First-principles data

When the gas-phase reaction IrCp(C2H4)(CO) → IrCp(CO) + C2H4 is calculated with ωB97M(2)//PBE0-D3(BJ) (remark: not checked against measurements; a ground state's spin is unsure), the bond dissociation enthalpy at 298 K is 271.9 kJ/mol.
We ran CCSD(T)//PBE0-D3(BJ) on the gas-phase reaction ZrCp2Br2 → ZrCp2Br + Br (remark: not checked against measurements) and found that its bond dissociation enthalpy at 298 K is 363.4 kJ/mol.
We ran ωB97M-V//PBE0-D3(BJ) on the gas-phase reaction AlMeCl2(NH2Me) → AlMeCl2 + MeNH2 (remark: this method missed its lab check) and found that its bond dissociation enthalpy at 298 K is 148.3 kJ/mol, its Gibbs energy of reaction at 298 K and 1 bar is 101 kJ/mol, its Gibbs energy of reaction at 500 K and 1 bar is 69 kJ/mol and its Gibbs energy of reaction at 700 K and 1 bar is 37 kJ/mol.
We ran CCSD(T)//PBE0-D3(BJ) on the gas-phase reaction In(iBu)Cl2 → InCl2 + iBu (remark: not checked against measurements) and found that its bond dissociation enthalpy at 298 K is 260.3 kJ/mol.
We ran CCSD(T)//PBE0-D3(BJ) on the gas-phase reaction SiF3(OMe) → SiF3 + OMe (remark: not checked against measurements) and found that its bond dissociation enthalpy at 298 K is 531.4 kJ/mol.
When the gas-phase reaction GaCl2(OCH2CF3) → GaCl2 + OCH2CF3 is calculated with PBE0-D3(BJ) (remark: not checked against measurements), the bond dissociation enthalpy at 298 K is 345.0 kJ/mol and the reaction entropy at 298 K and 1 bar is 186 J/(mol K).
When the gas-phase reaction W(CF3)F5 → WF5 + CF3 is calculated with r2SCAN-D4//PBE0-D3(BJ), the bond dissociation enthalpy at 298 K is 189.4 kJ/mol.
We ran PBE0-D3(BJ) on the gas-phase reaction SnH3(NEtMe) → SnH3 + NEtMe (remark: not checked against measurements) and found that its bond dissociation enthalpy at 298 K is 235.4 kJ/mol and its reaction entropy at 298 K and 1 bar is 172 J/(mol K).